Relaxed structures from a DFT study of NiCl2 adsorbed on Si-terminated NiSi2(111) precovered with 8.7 Cl per nm²

They can include metastable forms and reference structures, such as a clean host or a free molecule. Learned potentials proposed many of the starting structures, and made any amorphous part.

A slab (Cl12Ni37Si72), relaxed in rev-vdW-DF2 with the first 54 atoms held:
121
Lattice="11.5344 0 0 -5.7672 9.9891 0 0 0 30" pbc="T T F"
Si 0 2.22 6
Si 3.845 2.22 6
Si 7.69 2.22 6
Si -1.922 5.55 6
Si 1.922 5.55 6
Si 5.767 5.55 6
Si -3.845 8.879 6
Si 0 8.879 6
Si 3.845 8.879 6
Ni 1.922 1.11 6.785
Ni 5.767 1.11 6.785
Ni 9.612 1.11 6.785
Ni 0 4.44 6.785
Ni 3.845 4.44 6.785
Ni 7.69 4.44 6.785
Ni -1.922 7.769 6.785
Ni 1.922 7.769 6.785
Ni 5.767 7.769 6.785
Si 0 0 7.57
Si 3.845 0 7.57
Si 7.69 0 7.57
Si -1.922 3.33 7.57
Si 1.922 3.33 7.57
Si 5.767 3.33 7.57
Si -3.845 6.659 7.57
Si 0 6.659 7.57
Si 3.845 6.659 7.57
Si 1.922 1.11 9.139
Si 5.767 1.11 9.139
Si 9.612 1.11 9.139
Si 0 4.44 9.139
Si 3.845 4.44 9.139
Si 7.69 4.44 9.139
Si -1.922 7.769 9.139
Si 1.922 7.769 9.139
Si 5.767 7.769 9.139
Ni 0 0 9.924
Ni 3.845 0 9.924
Ni 7.69 0 9.924
Ni -1.922 3.33 9.924
Ni 1.922 3.33 9.924
Ni 5.767 3.33 9.924
Ni -3.845 6.659 9.924
Ni 0 6.659 9.924
Ni 3.845 6.659 9.924
Si 0 2.22 10.709
Si 3.845 2.22 10.709
Si 7.69 2.22 10.709
Si -1.922 5.55 10.709
Si 1.922 5.55 10.709
Si 5.767 5.55 10.709
Si -3.845 8.879 10.709
Si 0 8.879 10.709
Si 3.845 8.879 10.709
Si -1.905 3.312 12.292
Si 5.779 3.294 12.27
Si 1.924 3.356 12.263
Si -3.815 6.626 12.305
Si 3.907 6.649 12.269
Si 0.045 6.657 12.313
Si -5.746 9.985 12.279
Si -1.904 9.974 12.296
Si 1.963 9.978 12.288
Ni 0.023 2.221 13.032
Ni 3.808 2.219 13.001
Ni 1.999 5.574 13.049
Ni 3.895 8.863 13.031
Ni 7.701 2.198 13.051
Ni -1.875 5.513 13.08
Ni 5.811 5.479 13.052
Ni -3.846 8.867 13.054
Ni 0.054 8.897 13.075
Si 9.639 1.094 13.842
Si -1.892 7.764 13.759
Si 1.895 1.077 13.92
Si 5.745 1.147 13.88
Si 0.1 4.439 13.885
Si 7.747 4.399 13.918
Si 5.777 7.699 13.872
Si 1.969 7.782 13.918
Si 3.88 4.447 13.971
Si 3.729 2.268 15.273
Si 0.059 2.216 15.433
Si 5.891 5.376 15.45
Si 3.87 8.81 15.426
Si 7.689 2.238 15.464
Si -1.75 5.523 15.513
Si 2.095 5.646 15.468
Si -3.882 8.777 15.487
Si -0.006 8.991 15.529
Ni -1.885 7.781 15.977
Ni 9.631 1.085 16.083
Ni 0.227 4.45 16.148
Ni 5.758 7.582 16.137
Ni 1.789 0.889 16.219
Ni 5.682 1.252 16.154
Ni 7.945 4.433 16.216
Ni 1.868 7.901 16.206
Ni 3.953 4.48 16.369
Si -3.736 6.698 16.904
Si -0.029 6.682 16.91
Si 7.631 0.199 16.984
Si -1.622 3.266 16.98
Si 5.598 9.737 17.008
Si -1.885 9.839 17.086
Ni 3.534 2.166 17.436
Si 5.518 3.145 17.492
Si 1.941 3.962 17.629
Si 4.488 6.353 17.635
Cl 2.752 7.494 18.265
Cl 1.539 1.805 18.428
Cl 7.271 3.916 18.378
Cl -3.548 6.91 18.948
Cl -0.298 6.689 18.954
Cl 7.543 0.405 19.057
Cl -1.386 3.206 19.059
Cl -1.775 9.502 19.136
Cl 5.369 9.539 19.079
Cl 4.751 2.615 19.48
Cl 1.978 4.609 19.61
Cl 5.045 6.01 19.614

A slab (Cl12Ni37Si72), relaxed in rev-vdW-DF2 with the first 54 atoms held:
121
Lattice="11.5344 0 0 -5.7672 9.9891 0 0 0 30" pbc="T T F"
Si 0 2.22 6
Si 3.845 2.22 6
Si 7.69 2.22 6
Si -1.922 5.55 6
Si 1.922 5.55 6
Si 5.767 5.55 6
Si -3.845 8.879 6
Si 0 8.879 6
Si 3.845 8.879 6
Ni 1.922 1.11 6.785
Ni 5.767 1.11 6.785
Ni 9.612 1.11 6.785
Ni 0 4.44 6.785
Ni 3.845 4.44 6.785
Ni 7.69 4.44 6.785
Ni -1.922 7.769 6.785
Ni 1.922 7.769 6.785
Ni 5.767 7.769 6.785
Si 0 0 7.57
Si 3.845 0 7.57
Si 7.69 0 7.57
Si -1.922 3.33 7.57
Si 1.922 3.33 7.57
Si 5.767 3.33 7.57
Si -3.845 6.659 7.57
Si 0 6.659 7.57
Si 3.845 6.659 7.57
Si 1.922 1.11 9.139
Si 5.767 1.11 9.139
Si 9.612 1.11 9.139
Si 0 4.44 9.139
Si 3.845 4.44 9.139
Si 7.69 4.44 9.139
Si -1.922 7.769 9.139
Si 1.922 7.769 9.139
Si 5.767 7.769 9.139
Ni 0 0 9.924
Ni 3.845 0 9.924
Ni 7.69 0 9.924
Ni -1.922 3.33 9.924
Ni 1.922 3.33 9.924
Ni 5.767 3.33 9.924
Ni -3.845 6.659 9.924
Ni 0 6.659 9.924
Ni 3.845 6.659 9.924
Si 0 2.22 10.709
Si 3.845 2.22 10.709
Si 7.69 2.22 10.709
Si -1.922 5.55 10.709
Si 1.922 5.55 10.709
Si 5.767 5.55 10.709
Si -3.845 8.879 10.709
Si 0 8.879 10.709
Si 3.845 8.879 10.709
Si -1.905 3.312 12.292
Si 5.778 3.294 12.27
Si 1.923 3.356 12.263
Si -3.816 6.626 12.305
Si 3.906 6.649 12.269
Si 0.044 6.657 12.313
Si -5.747 9.986 12.279
Si -1.904 9.974 12.296
Si 1.962 9.978 12.288
Ni 0.022 2.221 13.032
Ni 3.806 2.219 13.001
Ni 1.998 5.575 13.049
Ni 3.894 8.862 13.031
Ni 7.7 2.198 13.051
Ni -1.876 5.513 13.079
Ni 5.811 5.479 13.052
Ni -3.846 8.868 13.054
Ni 0.053 8.897 13.075
Si 9.638 1.094 13.842
Si -1.893 7.765 13.76
Si 1.894 1.078 13.92
Si 5.744 1.147 13.879
Si 0.098 4.439 13.885
Si 7.747 4.4 13.918
Si 5.777 7.7 13.872
Si 1.968 7.782 13.917
Si 3.879 4.447 13.971
Si 3.729 2.269 15.274
Si 0.057 2.218 15.434
Si 5.889 5.377 15.449
Si 3.868 8.812 15.426
Si 7.687 2.239 15.465
Si -1.752 5.525 15.513
Si 2.092 5.648 15.468
Si -3.884 8.778 15.487
Si -0.008 8.991 15.529
Ni -1.887 7.782 15.977
Ni 9.63 1.087 16.083
Ni 0.224 4.452 16.148
Ni 5.756 7.583 16.136
Ni 1.787 0.891 16.22
Ni 5.68 1.253 16.153
Ni 7.943 4.434 16.217
Ni 1.866 7.902 16.206
Ni 3.951 4.481 16.367
Si -3.738 6.7 16.905
Si -0.032 6.684 16.911
Si 7.629 0.2 16.984
Si -1.624 3.268 16.98
Si 5.596 9.739 17.008
Si -1.889 9.841 17.085
Ni 3.529 2.171 17.437
Si 5.516 3.145 17.49
Si 1.938 3.967 17.631
Si 4.486 6.354 17.635
Cl 2.75 7.495 18.265
Cl 1.533 1.809 18.429
Cl 7.267 3.917 18.378
Cl -0.298 6.696 18.956
Cl -3.55 6.908 18.95
Cl 7.538 0.405 19.057
Cl -1.391 3.209 19.061
Cl -1.783 9.505 19.135
Cl 5.369 9.539 19.08
Cl 4.743 2.615 19.475
Cl 1.974 4.612 19.613
Cl 5.042 6.008 19.614

A slab (Cl12Ni37Si72), relaxed in rev-vdW-DF2 with the first 54 atoms held:
121
Lattice="11.5344 0 0 -5.7672 9.9891 0 0 0 30" pbc="T T F"
Si 0 2.22 6
Si 3.845 2.22 6
Si 7.69 2.22 6
Si -1.922 5.55 6
Si 1.922 5.55 6
Si 5.767 5.55 6
Si -3.845 8.879 6
Si 0 8.879 6
Si 3.845 8.879 6
Ni 1.922 1.11 6.785
Ni 5.767 1.11 6.785
Ni 9.612 1.11 6.785
Ni 0 4.44 6.785
Ni 3.845 4.44 6.785
Ni 7.69 4.44 6.785
Ni -1.922 7.769 6.785
Ni 1.922 7.769 6.785
Ni 5.767 7.769 6.785
Si 0 0 7.57
Si 3.845 0 7.57
Si 7.69 0 7.57
Si -1.922 3.33 7.57
Si 1.922 3.33 7.57
Si 5.767 3.33 7.57
Si -3.845 6.659 7.57
Si 0 6.659 7.57
Si 3.845 6.659 7.57
Si 1.922 1.11 9.139
Si 5.767 1.11 9.139
Si 9.612 1.11 9.139
Si 0 4.44 9.139
Si 3.845 4.44 9.139
Si 7.69 4.44 9.139
Si -1.922 7.769 9.139
Si 1.922 7.769 9.139
Si 5.767 7.769 9.139
Ni 0 0 9.924
Ni 3.845 0 9.924
Ni 7.69 0 9.924
Ni -1.922 3.33 9.924
Ni 1.922 3.33 9.924
Ni 5.767 3.33 9.924
Ni -3.845 6.659 9.924
Ni 0 6.659 9.924
Ni 3.845 6.659 9.924
Si 0 2.22 10.709
Si 3.845 2.22 10.709
Si 7.69 2.22 10.709
Si -1.922 5.55 10.709
Si 1.922 5.55 10.709
Si 5.767 5.55 10.709
Si -3.845 8.879 10.709
Si 0 8.879 10.709
Si 3.845 8.879 10.709
Si 3.865 0.005 12.278
Si -1.893 3.32 12.29
Si 1.946 3.311 12.274
Si 5.821 3.306 12.26
Si -3.832 6.646 12.283
Si 0.009 6.641 12.303
Si 3.869 6.633 12.296
Si -5.727 9.969 12.289
Si 1.939 9.968 12.284
Ni 0.041 2.189 13.038
Ni 3.897 2.235 13.003
Ni 7.739 2.185 13.034
Ni 5.794 5.495 13.049
Ni 3.878 8.878 13.043
Ni 1.948 5.504 13.065
Ni -1.928 5.556 13.06
Ni -3.791 8.878 13.081
Ni -0.016 8.885 13.081
Si 1.936 7.752 13.726
Si 5.804 7.726 13.758
Si 1.975 1.127 13.854
Si 5.82 1.122 13.899
Si 9.664 1.102 13.905
Si 0 4.398 13.856
Si 3.869 4.431 13.92
Si 7.7 4.377 13.931
Si -1.907 7.741 13.939
Si 3.948 2.268 15.3
Si 7.822 2.131 15.427
Si -1.964 5.465 15.432
Si 0.041 2.157 15.465
Si 5.793 5.395 15.475
Si 1.866 5.465 15.501
Si -3.769 8.829 15.489
Si 3.884 8.797 15.453
Si -0.043 8.859 15.492
Ni 1.891 7.731 15.938
Ni 5.83 7.663 15.976
Ni 2.031 1.085 16.103
Ni -0.084 4.359 16.124
Ni 9.711 0.93 16.198
Ni 5.857 1.109 16.192
Ni 3.75 4.475 16.235
Ni 7.721 4.271 16.267
Ni -1.925 7.593 16.294
Si 0.107 6.542 16.917
Si 3.816 6.753 16.856
Si -5.611 9.828 16.907
Si 1.924 9.843 16.917
Si 3.915 0.041 16.973
Si 7.569 6.477 16.971
Si 1.749 3.257 17.144
Ni 3.943 2.186 17.558
Si -1.878 3.925 17.561
Si 6.37 2.969 17.682
Cl 9.784 1.907 18.281
Cl 4.64 4.252 18.404
Cl -1.924 8.543 18.476
Cl 0.62 6.636 18.913
Cl 3.853 7.176 18.887
Cl 7.123 6.544 18.995
Cl 1.764 9.669 18.97
Cl -5.324 9.766 18.96
Cl 1.293 3.422 19.164
Cl -1.846 4.787 19.444
Cl 3.795 1.363 19.613
Cl 6.998 2.764 19.652

A slab (Cl12Ni37Si72), relaxed in rev-vdW-DF2 with the first 54 atoms held:
121
Lattice="11.5344 0 0 -5.7672 9.9891 0 0 0 30" pbc="T T F"
Si 0 2.22 6
Si 3.845 2.22 6
Si 7.69 2.22 6
Si -1.922 5.55 6
Si 1.922 5.55 6
Si 5.767 5.55 6
Si -3.845 8.879 6
Si 0 8.879 6
Si 3.845 8.879 6
Ni 1.922 1.11 6.785
Ni 5.767 1.11 6.785
Ni 9.612 1.11 6.785
Ni 0 4.44 6.785
Ni 3.845 4.44 6.785
Ni 7.69 4.44 6.785
Ni -1.922 7.769 6.785
Ni 1.922 7.769 6.785
Ni 5.767 7.769 6.785
Si 0 0 7.57
Si 3.845 0 7.57
Si 7.69 0 7.57
Si -1.922 3.33 7.57
Si 1.922 3.33 7.57
Si 5.767 3.33 7.57
Si -3.845 6.659 7.57
Si 0 6.659 7.57
Si 3.845 6.659 7.57
Si 1.922 1.11 9.139
Si 5.767 1.11 9.139
Si 9.612 1.11 9.139
Si 0 4.44 9.139
Si 3.845 4.44 9.139
Si 7.69 4.44 9.139
Si -1.922 7.769 9.139
Si 1.922 7.769 9.139
Si 5.767 7.769 9.139
Ni 0 0 9.924
Ni 3.845 0 9.924
Ni 7.69 0 9.924
Ni -1.922 3.33 9.924
Ni 1.922 3.33 9.924
Ni 5.767 3.33 9.924
Ni -3.845 6.659 9.924
Ni 0 6.659 9.924
Ni 3.845 6.659 9.924
Si 0 2.22 10.709
Si 3.845 2.22 10.709
Si 7.69 2.22 10.709
Si -1.922 5.55 10.709
Si 1.922 5.55 10.709
Si 5.767 5.55 10.709
Si -3.845 8.879 10.709
Si 0 8.879 10.709
Si 3.845 8.879 10.709
Si -1.91 3.321 12.301
Si 1.923 3.323 12.288
Si 5.779 3.317 12.267
Si -3.824 6.634 12.292
Si 0.015 6.643 12.294
Si 3.871 6.64 12.283
Si -1.893 9.95 12.268
Si 1.94 9.981 12.297
Si 5.775 9.96 12.281
Ni 3.852 2.186 12.988
Ni 1.949 5.557 13.045
Ni -3.819 8.868 13.007
Ni 0.008 2.188 13.056
Ni 7.686 2.24 13.052
Ni -1.902 5.537 13.101
Ni 5.786 5.519 13.067
Ni 3.861 8.849 13.059
Ni 0.033 8.859 13.066
Si 1.909 1.062 13.904
Si 5.764 1.081 13.918
Si 9.609 1.081 13.859
Si 0.021 4.414 13.883
Si 3.871 4.401 13.876
Si 5.789 7.744 13.87
Si -1.888 7.766 13.932
Si 7.709 4.442 13.974
Si 1.942 7.748 13.961
Si 3.779 2.1 15.258
Si 7.674 2.177 15.413
Si 1.969 5.442 15.421
Si -3.818 8.803 15.354
Si -0.034 2.102 15.483
Si -1.899 5.494 15.538
Si 5.834 5.454 15.495
Si 0.066 8.8 15.492
Si 3.828 8.764 15.482
Ni 9.509 1.011 16.116
Ni 0.108 4.307 16.146
Ni 3.858 4.316 16.141
Ni 5.846 7.681 16.127
Ni 1.792 0.907 16.186
Ni 5.831 1.039 16.231
Ni -1.939 7.787 16.238
Ni 7.745 4.277 16.314
Ni 1.953 7.547 16.272
Si -1.782 3.169 17.001
Si -0.094 6.496 17.007
Si 4.015 6.491 16.995
Si 5.59 9.834 16.986
Si 5.736 3.241 17.064
Ni 3.768 2.042 17.41
Si -1.456 9.755 17.437
Si 1.969 3.797 17.534
Si 7.716 0.59 17.553
Si -3.843 7.343 17.558
Cl 1.956 8.546 18.314
Cl 7.747 5.312 18.352
Cl 1.88 1.681 18.533
Cl -1.302 3.267 19.026
Cl -0.508 6.504 19.043
Cl 4.446 6.599 19.029
Cl 5.09 9.913 19.011
Cl 5.301 3.312 19.153
Cl 2.009 4.644 19.434
Cl 7.755 1.392 19.468
Cl -3.851 8.175 19.469
Cl -1.029 9.702 19.483

A slab (Cl12Ni37Si72), relaxed in rev-vdW-DF2 with the first 54 atoms held:
121
Lattice="11.5344 0 0 -5.7672 9.9891 0 0 0 30" pbc="T T F"
Si 0 2.22 6
Si 3.845 2.22 6
Si 7.69 2.22 6
Si -1.922 5.55 6
Si 1.922 5.55 6
Si 5.767 5.55 6
Si -3.845 8.879 6
Si 0 8.879 6
Si 3.845 8.879 6
Ni 1.922 1.11 6.785
Ni 5.767 1.11 6.785
Ni 9.612 1.11 6.785
Ni 0 4.44 6.785
Ni 3.845 4.44 6.785
Ni 7.69 4.44 6.785
Ni -1.922 7.769 6.785
Ni 1.922 7.769 6.785
Ni 5.767 7.769 6.785
Si 0 0 7.57
Si 3.845 0 7.57
Si 7.69 0 7.57
Si -1.922 3.33 7.57
Si 1.922 3.33 7.57
Si 5.767 3.33 7.57
Si -3.845 6.659 7.57
Si 0 6.659 7.57
Si 3.845 6.659 7.57
Si 1.922 1.11 9.139
Si 5.767 1.11 9.139
Si 9.612 1.11 9.139
Si 0 4.44 9.139
Si 3.845 4.44 9.139
Si 7.69 4.44 9.139
Si -1.922 7.769 9.139
Si 1.922 7.769 9.139
Si 5.767 7.769 9.139
Ni 0 0 9.924
Ni 3.845 0 9.924
Ni 7.69 0 9.924
Ni -1.922 3.33 9.924
Ni 1.922 3.33 9.924
Ni 5.767 3.33 9.924
Ni -3.845 6.659 9.924
Ni 0 6.659 9.924
Ni 3.845 6.659 9.924
Si 0 2.22 10.709
Si 3.845 2.22 10.709
Si 7.69 2.22 10.709
Si -1.922 5.55 10.709
Si 1.922 5.55 10.709
Si 5.767 5.55 10.709
Si -3.845 8.879 10.709
Si 0 8.879 10.709
Si 3.845 8.879 10.709
Si 7.715 0.011 12.274
Si 1.927 3.318 12.288
Si 5.769 3.303 12.267
Si 9.613 3.313 12.289
Si -3.82 6.621 12.303
Si 3.878 6.65 12.282
Si 0.04 6.656 12.316
Si -1.885 9.952 12.271
Si 5.774 9.967 12.277
Ni -0.013 2.182 13.033
Ni 3.845 2.168 12.993
Ni 7.674 2.229 13.049
Ni -3.824 8.854 13.029
Ni -1.89 5.524 13.086
Ni 5.783 5.504 13.075
Ni 1.983 5.554 13.058
Ni 0.062 8.9 13.068
Ni 3.856 8.88 13.058
Si 0.052 4.399 13.844
Si 5.775 7.746 13.761
Si -1.866 7.779 13.807
Si 1.897 1.073 13.864
Si 9.574 1.112 13.905
Si 3.883 4.364 13.921
Si 7.719 4.424 13.929
Si 1.949 7.76 13.945
Si 5.777 1.116 14.001
Si 3.759 2.101 15.268
Si -0.042 2.137 15.434
Si 7.639 2.294 15.445
Si -3.841 8.786 15.441
Si 5.818 5.39 15.505
Si -1.776 5.536 15.504
Si 2.044 5.454 15.45
Si 0.131 8.927 15.515
Si 3.788 8.854 15.468
Ni 5.738 7.655 15.972
Ni -1.827 7.824 16.037
Ni 1.752 0.91 16.116
Ni 0.175 4.33 16.103
Ni 9.491 1.104 16.178
Ni 3.916 4.256 16.248
Ni 7.89 4.509 16.231
Ni 1.973 7.597 16.255
Ni 5.83 1.168 16.387
Si -0.023 6.539 16.919
Si 3.992 6.47 16.946
Si -3.755 6.776 16.858
Si 5.588 9.829 16.914
Si -1.705 3.276 16.989
Si -1.599 9.738 17.336
Ni 3.564 1.971 17.422
Si 5.455 3.13 17.633
Si 1.915 3.812 17.562
Si 7.725 0.656 17.672
Cl 1.966 8.547 18.316
Cl 7.151 4.173 18.391
Cl 1.63 1.751 18.508
Cl -0.537 6.493 18.918
Cl -3.815 7.197 18.89
Cl -1.373 3.305 19.046
Cl 4.442 6.478 18.972
Cl 5.281 9.626 18.97
Cl 1.923 4.692 19.442
Cl -1.438 9.49 19.402
Cl 4.714 2.818 19.626
Cl 7.733 1.242 19.682

A slab (Cl12Ni37Si72, net moment 1.9 μB), relaxed in rev-vdW-DF2 with the first 54 atoms held:
121
Lattice="11.5344 0 0 -5.7672 9.9891 0 0 0 30" pbc="T T F"
Si 0 2.22 6
Si 3.845 2.22 6
Si 7.69 2.22 6
Si -1.922 5.55 6
Si 1.922 5.55 6
Si 5.767 5.55 6
Si -3.845 8.879 6
Si 0 8.879 6
Si 3.845 8.879 6
Ni 1.922 1.11 6.785
Ni 5.767 1.11 6.785
Ni 9.612 1.11 6.785
Ni 0 4.44 6.785
Ni 3.845 4.44 6.785
Ni 7.69 4.44 6.785
Ni -1.922 7.769 6.785
Ni 1.922 7.769 6.785
Ni 5.767 7.769 6.785
Si 0 0 7.57
Si 3.845 0 7.57
Si 7.69 0 7.57
Si -1.922 3.33 7.57
Si 1.922 3.33 7.57
Si 5.767 3.33 7.57
Si -3.845 6.659 7.57
Si 0 6.659 7.57
Si 3.845 6.659 7.57
Si 1.922 1.11 9.139
Si 5.767 1.11 9.139
Si 9.612 1.11 9.139
Si 0 4.44 9.139
Si 3.845 4.44 9.139
Si 7.69 4.44 9.139
Si -1.922 7.769 9.139
Si 1.922 7.769 9.139
Si 5.767 7.769 9.139
Ni 0 0 9.924
Ni 3.845 0 9.924
Ni 7.69 0 9.924
Ni -1.922 3.33 9.924
Ni 1.922 3.33 9.924
Ni 5.767 3.33 9.924
Ni -3.845 6.659 9.924
Ni 0 6.659 9.924
Ni 3.845 6.659 9.924
Si 0 2.22 10.709
Si 3.845 2.22 10.709
Si 7.69 2.22 10.709
Si -1.922 5.55 10.709
Si 1.922 5.55 10.709
Si 5.767 5.55 10.709
Si -3.845 8.879 10.709
Si 0 8.879 10.709
Si 3.845 8.879 10.709
Si -1.894 3.307 12.292
Si 1.947 3.312 12.315
Si 5.786 3.308 12.292
Si -3.822 6.644 12.3
Si 0.029 6.654 12.297
Si 3.867 6.651 12.294
Si -5.745 9.962 12.3
Si -1.895 9.964 12.302
Si 1.946 9.974 12.278
Ni 0.016 2.184 13.045
Ni 3.879 2.183 13.045
Ni 7.715 2.205 12.989
Ni -1.894 5.537 13.032
Ni 5.79 5.536 13.032
Ni -3.819 8.851 13.036
Ni 0.041 8.869 13.04
Ni 3.856 8.866 13.034
Ni 1.948 5.56 13.062
Si 1.948 1.076 13.832
Si 0.021 4.414 13.78
Si 3.875 4.412 13.789
Si 7.714 4.414 13.819
Si -1.878 7.765 13.823
Si 5.772 7.763 13.825
Si 5.812 1.086 13.889
Si 9.619 1.083 13.88
Si 1.952 7.772 13.926
Si 7.728 2.208 15.361
Si 0.014 2.124 15.525
Si 3.918 2.127 15.531
Si -1.889 5.491 15.488
Si 1.969 5.465 15.529
Si 5.82 5.489 15.489
Si -3.8 8.813 15.527
Si 0.08 8.858 15.494
Si 3.851 8.854 15.485
Ni 0.038 4.347 16.01
Ni 3.9 4.347 16.019
Ni 1.967 1.034 16.077
Ni 7.731 4.384 16.078
Ni -1.864 7.725 16.06
Ni 5.797 7.725 16.06
Ni 5.887 1.085 16.177
Ni 9.579 1.079 16.164
Ni 1.97 7.633 16.204
Si 1.968 3.247 16.917
Si -0.029 6.521 16.921
Si 3.969 6.519 16.934
Si -1.889 3.295 16.96
Si 5.815 3.304 16.998
Si -3.803 6.608 16.966
Si -1.849 9.936 16.994
Si 5.776 9.935 16.996
Si 7.738 0.676 17.589
Cl 1.967 8.627 18.264
Cl 1.96 3.304 18.978
Cl -1.541 3.507 18.983
Cl 5.511 3.518 19.026
Cl -0.115 6.431 18.988
Cl 4.056 6.439 19.001
Cl -3.794 6.637 19.03
Cl -1.849 9.914 19.064
Cl 5.771 9.931 19.065
Cl 7.75 1.356 19.551
Cl 7.783 4.376 22.078
Cl -0.086 2.571 22.203
Ni -1.92 3.472 22.151

A slab (Cl10Ni36Si72), relaxed in rev-vdW-DF2 with the first 54 atoms held:
118
Lattice="11.5344 0 0 -5.7672 9.9891 0 0 0 30" pbc="T T F"
Si 0 2.22 6
Si 3.845 2.22 6
Si 7.69 2.22 6
Si -1.922 5.55 6
Si 1.922 5.55 6
Si 5.767 5.55 6
Si -3.845 8.879 6
Si 0 8.879 6
Si 3.845 8.879 6
Ni 1.922 1.11 6.785
Ni 5.767 1.11 6.785
Ni 9.612 1.11 6.785
Ni 0 4.44 6.785
Ni 3.845 4.44 6.785
Ni 7.69 4.44 6.785
Ni -1.922 7.769 6.785
Ni 1.922 7.769 6.785
Ni 5.767 7.769 6.785
Si 0 0 7.57
Si 3.845 0 7.57
Si 7.69 0 7.57
Si -1.922 3.33 7.57
Si 1.922 3.33 7.57
Si 5.767 3.33 7.57
Si -3.845 6.659 7.57
Si 0 6.659 7.57
Si 3.845 6.659 7.57
Si 1.922 1.11 9.139
Si 5.767 1.11 9.139
Si 9.612 1.11 9.139
Si 0 4.44 9.139
Si 3.845 4.44 9.139
Si 7.69 4.44 9.139
Si -1.922 7.769 9.139
Si 1.922 7.769 9.139
Si 5.767 7.769 9.139
Ni 0 0 9.924
Ni 3.845 0 9.924
Ni 7.69 0 9.924
Ni -1.922 3.33 9.924
Ni 1.922 3.33 9.924
Ni 5.767 3.33 9.924
Ni -3.845 6.659 9.924
Ni 0 6.659 9.924
Ni 3.845 6.659 9.924
Si 0 2.22 10.709
Si 3.845 2.22 10.709
Si 7.69 2.22 10.709
Si -1.922 5.55 10.709
Si 1.922 5.55 10.709
Si 5.767 5.55 10.709
Si -3.845 8.879 10.709
Si 0 8.879 10.709
Si 3.845 8.879 10.709
Si -1.894 3.313 12.3
Si 1.945 3.32 12.3
Si 5.792 3.31 12.29
Si -3.816 6.647 12.29
Si 0.04 6.64 12.299
Si 3.876 6.641 12.278
Si -5.747 9.974 12.3
Si -1.89 9.97 12.315
Si 1.959 9.964 12.299
Ni 0.023 2.207 13.038
Ni 3.865 2.217 13.04
Ni 7.724 2.197 13.031
Ni -1.885 5.531 13.03
Ni 1.97 5.538 13.04
Ni 5.802 5.529 12.989
Ni 3.878 8.843 13.04
Ni -3.833 8.863 13.041
Ni 0.059 8.845 13.065
Si 1.941 1.099 13.832
Si 5.792 1.1 13.791
Si 9.643 1.069 13.828
Si 0.051 4.433 13.828
Si 7.716 4.424 13.824
Si -1.902 7.753 13.791
Si 3.884 4.439 13.89
Si 1.977 7.737 13.928
Si 5.787 7.736 13.891
Si 5.837 5.509 15.357
Si 0.021 2.208 15.529
Si 3.86 2.245 15.519
Si 7.719 2.212 15.487
Si -1.901 5.527 15.486
Si 1.999 5.548 15.494
Si 3.884 8.813 15.494
Si -3.86 8.854 15.519
Si 0.003 8.877 15.532
Ni 5.771 1.119 16.022
Ni -1.929 7.762 16.022
Ni 1.938 1.101 16.078
Ni 9.645 1.074 16.065
Ni 0.047 4.43 16.065
Ni 7.721 4.421 16.087
Ni 3.943 4.47 16.177
Ni 5.789 7.669 16.178
Ni 1.885 7.79 16.206
Si 7.681 0.092 16.934
Si -0.084 6.621 16.935
Si -1.915 9.984 16.922
Si -1.891 3.312 16.969
Si 1.973 3.338 16.99
Si 5.827 3.3 17
Si -3.789 6.623 17
Si 5.785 9.941 16.99
Si 4.515 6.271 17.595
Cl 2.747 7.291 18.263
Cl 7.657 0.199 19.005
Cl 5.859 2.924 19.031
Cl -1.848 3.286 19.037
Cl -0.19 6.59 19.005
Cl -3.448 6.782 19.032
Cl -1.871 9.959 18.988
Cl 1.955 3.352 19.064
Cl 5.764 9.949 19.064
Cl 5.086 5.942 19.567
